| crystal | space group | system | theory | remark | result |
|---|---|---|---|---|---|
| bixbyite In$_2$O$_3$ | - | Zn substituting for In (Zn$_{In}$), charge +1, spin 1, on the In site with 6 O at a mean 2.19 Å, about C2 symmetry, nucleus: In with 6 O at 2.15 to 2.26 Å, 2.26 Å from the atom with the most spin, mean of 2 alike | DD-PBE0 on HSE06 geometries | a lower, rearranged state exists; the isotropic part lacks core polarization | ¹¹⁵In isotropic hyperfine constant -33.4 MHz; anisotropic ¹¹⁵In hyperfine interaction constant b (A∥ = a + 2b) -1.00 MHz |
| dissociative electron attachment to gas-phase CHFI$_2$ yielding CHI$_2$⁻ + F | - | - | CCSD(T)//ωB97X-D3(BJ) | not checked against measurements | thermochemical threshold at 0 K 2.45 eV |
| gas-phase ion-pair formation e⁻ + B(CH2tBu)Cl2 → BCl2⁻ + CH2tBu⁺ (rearranged) + e⁻ | - | - | r²SCAN-D4//ωB97X-D3(BJ) | not checked against measurements | thermochemical threshold at 0 K 9.39 eV |
| non-crystalline Al$_2$O$_3$ layer over a non-crystalline InGaZnO$_4$ underlayer | - | Zn atom (bonded to 4 O at 1.94 to 2.06 Å; 2.3 Å from the defect's centre; 7.0 Å into the amorphous InGaZnO4 from the interface) at an O vacancy (charge 0; 6.4 Å into the amorphous InGaZnO4 from the interface) in a stack | r²SCAN ΔSCF on HSE06 geometries | atoms' shifts narrowly missed their lab check; one small model of the interface | Zn 2p XPS peak shift toward higher binding energy from the average position inside the amorphous InGaZnO$_4$ before the defect is introduced 0.05 eV |
| amorphous In-Ga-Zn oxide (In:Ga:Zn = 2:1:3) | - | In atom (bonded to 5 O; 3.13 Å from the defect) at an O vacancy holding one H (charge +1; as H on metal; the missing O was bonded to 1 In and 2 Zn; nearest metals Zn at 2.0 Å, Zn at 2.2 Å, In at 2.5 Å, Zn at 3.0 Å and In at 3.1 Å) | r2SCAN | not checked against measurements; a learned potential made the glass; without the cell's charged background, about 0.2 eV higher per unit of positive charge; with the core hole its sign may differ | initial-state In 1s core-level shift (CLS) from the mean In binding energy in the defect-free film 0.19 eV; initial-state contribution to the In 1s binding energy shift, referenced to the same atom with no defect present 0.10 eV |
| the first transition state in the aqueous cleavage of the Si-O bond of Si(OH)2F-OSi(OH)3 (a cluster model of SiO2) by HF2⁻ with NH4⁺ | - | 3 further explicit waters, etchant at 1 mol/L, its parts already together, associative path; at this point: Si-F forms | ωB97M-V/SMD//B3LYP-D4 | - | Si(central)–O(leaving) Wiberg index 0.71; IAO net charge q(Si) of the central atom 1.97 e; leaving-oxygen IAO charge -1.02 e; Wiberg bond index of the forming Si–F bond 0.18 |
| gas-phase reaction Li(iPrCp) → Li + iPrCp | - | - | CCSD(T)//PBE0-D3(BJ) | not checked against measurements | bond dissociation enthalpy, ΔH_298 347.7 kJ mol⁻¹ |
| IrH(PF$_3$)$_4$* on Ir(111) | - | - | detailed balance with unit sticking on optB88-vdW//rev-vdW-DF2 | the same calculation in rev-vdW-DF2 missed its lab check on binding energies; some starts fell apart, so it may be short-lived | log10(k$_d$/s⁻¹) for desorption at 200 °C 8.9; log10(k$_d$/s⁻¹) for desorption at 300 °C 10.4; log10(k$_d$/s⁻¹) for desorption at 400 °C 11.4 |
| defective WZ AlN ([V$_{cation}$] = 4.17% of cation sites, [V_N] = 4.17% of N sites, mutually compensating) | - | Al$_{46}$N$_{46}$ supercell, zero stress | HSE06 on r²SCAN+rVV10 geometries | this method missed its lab check | theoretical band gap (counting any defect levels) 2.74 eV |
| wurtzite GaN | P63mc | N on Ga's site, charge 0, C3v symmetry, atom: the defect's N, with 3 N as neighbours | r2SCAN | the structure may be metastable in r2SCAN; further local modes may be missing; may depend on the cell's size and k-points | largest wavenumber from the one-atom partial Hessian (rest of the lattice frozen) 582 1/cm; middle principal Einstein frequency of the atom with the rest of the lattice held fixed 529 1/cm; single-atom vibrational frequency in the softest direction with all other atoms frozen 523 1/cm |
| amorphous SiBCN with 8 at.% H (Si$_{28}$B$_{24}$N$_{54}$C$_8$H$_{10}$ model) | - | one He atom, migration bottleneck in a single cell, within a ring of 5 Si, 2 B and 7 N, nearest atom of the unperturbed glass 1.64 Å from the center, He–H the shortest contact at 1.75 Å | transition-state theory on r²SCAN+rVV10 | not checked against measurements; the glass is a bond-switching model; uncertain by an order of magnitude or more; a real film may be far more permeable | log₁₀ gas permeability in mol·m/(m²·s·Pa), that cell, dilute limit, 25 °C -18.0; log₁₀ gas permeability in mol·m/(m²·s·Pa), that cell, dilute limit, 200 °C -16.2; log₁₀ gas permeability in mol·m/(m²·s·Pa), that cell, dilute limit, 400 °C -15.3 |
| N occupying the oxygen site in amorphous 1:4:1 In-Ga-Zn oxide | - | on a threefold-coordinated O site with Ga neighbors at 1.83, 1.87 and 1.97 Å in the pristine host | HSE06 | a learned potential made the glass; not checked against measurements, and a related check on crystals missed; the RPA puts such levels lower in energy; one site in one model | transition level ε(+1/−1) measured down from the CBM 1.31 eV |
| stack of two identically oriented MoS$_2$ monolayers gliding from the AbA BcB to the AbA CaC arrangement | - | 0.5 GPa pressure applied perpendicular to the layers, first letter is the lowest site, anion sites in capitals | r²SCAN+rVV10 | this method missed its lab check | shear domain wall width (Frenkel-Kontorova model) 3.78 nm |
| ZB InP | - | Cr in an interstitial position (Cr$_{i}$) | r²SCAN+rVV10 | a lower state may be missing | number of unpaired electrons per defect of charge +2 4; number of unpaired electrons per defect of charge +1 5; Cr local moment for q = +2 (PAW sphere) 3.33 μB; Cr local moment for q = +1 (PAW sphere) 3.59 μB |
| w-Al$_{0.67}$Sc$_{0.33}$N:B with B at 8.33% of cation sites | - | cell and ions relaxed to zero stress, single Al$_{28}$Sc$_{16}$B$_4$N$_{48}$ SQS cell | HSE06 | - | open-circuit longitudinal sound velocity along the c axis 8.18 km s⁻¹ |
| amorphous In-Ga oxide (In:Ga = 1:2) | - | H atom (of a hydroxyl; nearest O at 0.976 and 2.05 Å; its O has In at 2.11 Å (which has 6 O), In at 2.24 Å (5 O)) at interstitial H (charge -1; as a hydroxyl; nearest metals In at 2.6 Å, In at 2.7 Å, Ga at 2.9 Å, Ga at 3.0 Å and Ga at 3.2 Å) | LAK on r²SCAN geometries | such values missed their lab check, which had only other elements; a learned potential made the glass; metals trap two of the electrons, and in HSE06 such forms are almost never as stable as charge +1; includes a lasting rearrangement of the glass | ²H quadrupolar coupling constant (C_Q) 0.260 MHz; asymmetry parameter η of the electric field gradient tensor 0.07 |